DFT results

We ran r2SCAN on ScNiSn (Pnma) and found that its rms vibrational amplitude of scandium along a single axis at T = 298 K is 0.093 angstrom, its rms vibrational amplitude of nickel along a single axis at T = 298 K is 0.097 angstrom and its rms vibrational amplitude of tin along a single axis at T = 298 K is 0.086 angstrom.
When MgZrCl₆ (P3̄1c) (T = 300 K) is calculated with r2SCAN+rVV10, the cubic-to-harmonic force ratio in percent at classical thermal displacements is 20, the percentage contribution of four-phonon processes to the scattering of heat-carrying phonons is 15 and the Wigner coherence term as a percentage of total κ_L is 10.